Simulation summary

Task: estimate the SevenNet-l3i5 (machine-learned potential) result for the point defect V_Hf⁰ (site 1 of 3) in Hf5N5Zr in #12 (44-atom cell, chemical potentials of the pure elements).
Answer: ΔE_f 2.4 eV

Task: estimate the r²SCAN+SOC result for a neutral N interstitial in CaPtAuAl2 in P4/nmm (30-atom cell, from the pure elements) (remark: doubtful: it includes the strain energy of another functional's geometry).
Answer: ΔE_f 0.1 eV

Task: estimate the PET-MAD-S 1.6 (machine-learned potential) result for the point defect B_i⁰ in In2Rh in #140 (24-atom host supercell, Rh-rich regime) (remark: doubtful).
Answer: ΔE_f 2.1 eV

Q: What does DFT (r2SCAN) give for a neutral Ni-on-Al antisite (site 3 of 3) in Sc2NiAl8 in P4/mmm (44-atom cell, from the pure elements)?
A: The ΔE_f is 0.0 eV.

Q: What does DFT (r2SCAN) give for a neutral Mg-on-Al antisite (site 1 of 2) in MgHf12Al3 in P4/mmm (32-atom cell, from the pure elements)?
A: The ΔE_f is 1.3 eV.

Task: estimate the DFT (r2SCAN) result for the point defect V_Bi⁰ (site 1 of 2) in Bi2Se3 in #11 (40-atom host supercell, Se-rich regime) (remark: doubtful).
Answer: ΔE_f 1.5 eV

Q: What does DFT-PBEsol give for the point defect C_i⁰ in CY5 in #166 (24-atom host supercell, Y-rich regime)?
A: The ΔE_f is 0.3 eV.

Task: estimate the optB86b-vdW result for a neutral Si vacancy (site 5 of 6) in Si11C in P-4m2 (48-atom cell, Si-rich) (remark: doubtful: it includes the strain energy of another functional's geometry).
Answer: ΔE_f 3.0 eV

Q: What does DFT (r2SCAN) give for the point defect Zn_i⁰ in HgTe6Zn5 in #115 (24-atom cell, chemical potentials of the pure elements)?
A: The ΔE_f is 1.4 eV.

Q: What does SevenNet-0 (machine-learned potential) give for the point defect V_Cu⁰ (site 4 of 5) in Cu14InZn in #123 (32-atom cell, chemical potentials of the pure elements)?
A: The ΔE_f is 1.0 eV.

Task: estimate the vdW-DF2 result for the point defect V_Mg⁰ (12-fold site) in In2Mg6Zn in #189 (27-atom cell, chemical potentials of the pure elements) (remark: doubtful: it includes the strain energy of another functional's geometry).
Answer: ΔE_f 0.3 eV

Q: What does DFT (r2SCAN) give for a neutral Si vacancy (site 1 of 4) in Sn4Si4C5Ge3 in P1 (32-atom cell, from the pure elements) (remark: doubtful: it includes the strain energy of another functional's geometry)?
A: The ΔE_f is -0.7 eV.